First-principles data

formula & symmetry & system & functional & remark & result \\
\hline
Lu₆InPbC₂ & P4/mmm & 2 + 2 superlattice & MACE-MPA-0 (machine-learned potential) & - & volume 22 Å³ per atom \\
PdNi₃Ge₂ & P4mm & - & DFT (r2SCAN) & - & formation energy -0.3 eV per atom \\
BaPb₂ & P-3m1 & - & DFT (r2SCAN) & - & formation energy -0.7 eV per atom \\
NbNi₂ & Immm & - & WC & doubtful: it includes the strain energy of another functional's geometry & formation energy -0.3 eV per atom \\
KNaNbCl₂Br₄ & C2/m & 2 + 2 superlattice & DFT (r2SCAN) & - & density 3.409 g/cm³; mean distance to the nearest neighbour 2.615 Å; lattice constant a 12.29 Å; lattice constant b 7.383 Å; lattice constant c 12.25 Å; β of the conventional cell 107.2 ° \\
HfNiAuSi₂ & I-4m2 & - & DFT (r2SCAN) & - & density 10.81 g/cm³; mean distance to the nearest neighbour 2.448 Å; lattice constant a 3.818 Å; lattice constant c 10.33 Å; mean distance from Hf to its 16 nearest neighbours 3.069 Å \\
CuCd₅ & P4/mmm & - & DFT-PBEsol & - & volume 19 Å³ per atom \\
MgZn₃Hg₂TeSSe₄ & Cm & 1 + 1 superlattice & PET-OMAD-S (machine-learned potential) & - & elastic Debye temperature 197.5 K \\
NaAgCd₂In₂S₆ & Pm & 1 + 1 superlattice & DFT (r2SCAN) & - & formation energy -0.8 eV per atom \\
Hf₄Ga₂BC & R3m & 1 + 1 superlattice & DFT-PBEsol & - & density of states within about 0.4 eV of the Fermi level 0.600 states/eV per atom \\
SmInSe2 & R-3m & - & DFT-PBEsol & - & density 6.372 g/cm³; mean distance to the nearest neighbour 2.978 Å; lattice constant a 4.200 Å; lattice constant c 21.65 Å; mean distance from Se to its 6 nearest neighbours 3.025 Å \\
MnRhCoAl & F-43m & - & DFT (LDA) & - & net magnetic moment 1.0 μB per atom \\
FeCo₂Zn & Fm-3m & - & PBEsol+SOC & - & net magnetic moment 1.2 μB per atom \\
CdZn₂Sb₂ & P-3m1 & - & SevenNet-0 (machine-learned potential) & - & volume 25 Å³ per atom \\
CoRuCuAl₂ & Pmn2₁ & 2 + 2 superlattice & DFT-PBEsol & - & formation energy -0.4 eV per atom \\
PdTeS & P2₁2₁2₁ & - & DFT-PBEsol & - & formation energy -0.3 eV per atom \\